formula, space group, theory, calculated band gap [eV]
ZnAl2SiP4, I-42m, HSE06, 2.15
orthorhombic Zn2Be2SeS3, Pmn2_1, HSE06, 4.10